First-principles data

Crystal  Case  Functional  Remark  Result
gaseous WS3  name: tungsten trisulfide  binary-encounter-Bethe (BEB) theory on G0W0 levels//ωB97X-D3(BJ)  not checked against measurements  total cross section for ionization by electron impact at 10 eV 0.275 Å²; total cross section for ionization by electron impact at 12 eV 1.66 Å²; total cross section for ionization by electron impact at 15 eV 5.03 Å²; total cross section for ionization by electron impact at 20 eV 9.33 Å²; total cross section for ionization by electron impact at 30 eV 14.5 Å²; total cross section for ionization by electron impact at 50 eV 17.4 Å²
hydroxyl-terminated monoclinic HfO₂(1̄11) with 2.3 terminal and 2.3 bridged OH per nm²  band of the Mo-C stretch of C bonded to Mo and O (mixed with the skeletal bend at C bonded to Mo and O; the lower in wavenumber of 2 such; one mode per cell) at the reacting site after the step Mo(CO)6 → Mo(CO)5* + CO, 1.3 nm² cell  rev-vdW-DF2  the product may have lower forms  average bond length for the stretching mode 2.068 Å